At the hybrid DFT (HSE06) level, an O vacancy near the HfO2/In-terminated InP(001) interface (3.3 Å into the amorphous HfO2 from interface 1, the upper cation-terminated (001) face of InP against HfO2, at a site bonded to 4 Hf) (remark: one site in one model; this method missed its lab check) shows an isotropic Hf-177 hyperfine coupling of the atom with the most spin (charge state +1) of 276.7 MHz.
At the hybrid DFT (HSE06) level, an H interstitial near where HfO2 meets the (0001) face of GaN (N-face (000-1) GaN against HfO2, interface 2, 0.1 Å into the GaN, neighbours 1 N (charge +1) or 2 Hf (charge -1)) (remark: one site in one model; the H stays a proton, with its electrons on the stack's own atoms; this method missed its lab check) shows an isotropic Hf-177 hyperfine coupling of the atom with the most spin (charge state 0) of 137.0 MHz.